First-principles data

Formula & Space group & System & Functional & Remark & Result \\
\hline
gaseous W(CO)4(CNMe)⁻ & - & doublet, anion of: tetracarbonyl(methyl isocyanide)tungsten & ωB97X-D3(BJ) & - & zero point energy (ZPE) 2.156 eV \\
interstitial carbon near the interfaces of SiO$_{2}$ on the polar basal faces of 4H-SiC & - & 0.9 Å into the amorphous SiO2 from interface 1, the Si face, (0001), of 4H-SiC against SiO2, bonded to 1 C + 1 O + 1 Si at charge +2, bonded to 1 C + 2 Si at charge -2 & DFT (r2SCAN) & one site in one model; one charge is only metastable; the defect moves or rebonds away from this site; the same calculation in HSE06 missed its lab check & -1/-2 CTL referenced to the 4H-SiC VBM 2.73 eV \\
diamond cubic Si & - & interstitial N atom (N$_{\mathrm{i}}$), charge +1 & DFT (r2SCAN) & rough, as an atom is too loosely held to be harmonic & N self-force constant along the softest principal axis 3.5 eV/Å²; on-site IFC of N (intermediate axis) 26.8 eV/Å²; on-site force constant of N along the stiffest direction 30.0 eV/Å² \\
bilayer of WSSe (S-W-Se from the bottom) on MoSSe (Se-Mo-S from the bottom) midway between AbA BaB and AbA CbC stacking & - & sites lettered from the bottom, anions in capitals, strained to a common lattice & optB86b-vdW & not checked against measurements & ΔV (top vacuum − bottom vacuum) 12.3 mV \\
subsurface interstitial C under the Rh(110) surface & - & 1.6 C atoms/nm², most stable site 2.15 to 4.3 Å deep & rev-vdW-DF2 & - & C vibrational frequency (lowest of three modes, frozen lattice) 572 cm-1; C vibrational frequency (second highest of three modes, frozen lattice) 580 cm-1; wavenumber ν̃ of the highest of three localised carbon vibrations in a static lattice 581 cm-1 \\
ordered Hf$_{0.5}$Zr$_{0.5}$O$_{2}$ & Cmmm & substitutional S on the O site (S$_{\mathrm{O}}$), on the 4j site with 2 Hf + 1 Zr neighbours at a mean 2.10 Å & hybrid DFT (HSE06) & a further charge may be stable & highest stable charge state 6 e; lowest charge state that is stable 0.00 e \\
rhombohedral YOF & - & interstitial As atom (As$_{\mathrm{i}}$) & DD-RSH-CAM & a lower state may be missing; the guest may have taken a host atom's site; the host's gap may be too wide; this method missed its lab check & transition level ε(3+/+) measured from the VBM 4.84 eV; transition level ε(3+/+) measured down from the CBM 3.69 eV; transition level ε(-/3-) measured from the VBM 5.57 eV; transition level ε(-/3-) measured down from the CBM 2.96 eV \\
gas-phase dissociation TeCl(SMe) → Te(SMe) + Cl & - & - & r²SCAN-D4//ωB97X-D3(BJ) & not checked against measurements & ΔE$_{diss}$(0 K) 2.60 eV \\
α-cristobalite SiO$_{2}$(101) slab with 4.9 single Si–OH groups per square nanometer of surface & - & reaction O-SiH2(NHtBu)* + H → O-SiH(NHtBu)* + H2 (hydrogen abstraction by a radical; following O-H* + SiH2(NHtBu)2 → O-SiH2(NHtBu)* + tBuNH2; the grafted Si is bonded to one O of the surface), 1.63 nm² cell & RPBE//r²SCAN+rVV10 & not checked against measurements & energy of the separated products relative to the separated reactants -0.74 eV; reaction energy from isolated reactants to adsorbed products (before desorption) -0.69 eV; energy required to desorb the gaseous product -0.05 eV \\
4H-SiC & P6$_{3}$mc & substitutional Cd on the Si site (Cd$_{\mathrm{Si}}$), on the hexagonal site of Si, net spin 1 μB at charge -1 and 0 μB at charge -2 & HISS & such values missed their lab check & full width at half maximum of the emission band at 0 K for electron capture at charge -1 0.41 eV; FWHM at 0 K of the luminescence from hole capture by a centre of charge -2 0.37 eV \\
the hcp Ru(0001) / 4 atomic planes of bcc Mo(110) / hcp Ru(0001) junction & - & listed from the bottom up, matched at 15:14:15 surface cells, strained by up to 1.8%, each crystal's close-packed rows turned from the last one's by 11° then 11° & LAK + Landauer transport & the same calculation in r2SCAN missed its lab check on sharp joins of pure metals; an idealized interface & area-specific resistance 1.47 fΩ m²; ⟨R⟩, average electron reflection probability 71.2 %; Landauer G/A 0.4843 ×10¹⁵ S/m² \\
loss of one N atom from adsorbed NHN to the Ni(111) surface, leaving NH* and N* & - & - & harmonic transition-state theory on r²SCAN+rVV10//rev-vdW-DF2 & the same calculation in rev-vdW-DF2 missed its lab check on barriers & log10 of the forward rate coefficient in s⁻¹ at 200 °C 6.8; log10 of the forward rate coefficient in s⁻¹ at 300 °C 7.7; log10 of the forward rate coefficient in s⁻¹ at 400 °C 8.3; log10 of the reverse rate constant in s⁻¹ at 300 °C, per site at unit coverages -4.3 \\
isolated neutral Ar–Ga atom pair & - & lowest electronic state found, relative to the separate atoms & scalar-relativistic LDA & not checked against measurements & interaction energy at a separation of 0.2 Å 10419.0 eV; interaction energy at a separation of 0.25 Å 6405.6 eV; interaction energy at a separation of 0.3 Å 4125.5 eV; interaction energy at a separation of 0.35 Å 2792.7 eV; interaction energy at a separation of 0.4 Å 1980.1 eV; interaction energy at a separation of 0.45 Å 1455.0 eV \\
interstitial O near the interface of HfO2/SiO2 on Si(001) & - & 0.6 Å into the Si from interface 1, the upper (001) face of Si against SiO2, bonded to 2 Si at charge 0, bonded to 2 Si at charge -2 & TASK & one site in one model; not converged with the cell's size; the same calculation in HSE06 missed its lab check & effective U for charge state -1 -4.14 eV \\
the aqueous cleavage of the Si-F bond of Si(OH)3-F by water (helped by NH4⁺) & - & 3 further explicit waters, etchant at 1 mol/L, an alternative to the lowest path found, associative path & r²SCAN-D4/SMD//B3LYP-D4 & this method missed its lab check & ΔG‡(25 °C, largest rise from reactants or any earlier minimum) 70.8 kJ/mol \\
interstitial F in amorphous In-Ga-Zn oxide (In:Ga:Zn = 1:1:4) & - & at a site where it rests at charge -1 as a fluoride ion, with F bonded to Zn at 2.06 Å, In at 2.16 Å, Zn at 2.48 Å, Fermi level at the conduction band minimum, against ½F2 & HISS & a learned potential made the glass; not checked against measurements; one site in one model & defect formation energy E^f[X^q] for q = -1 -4.03 eV \\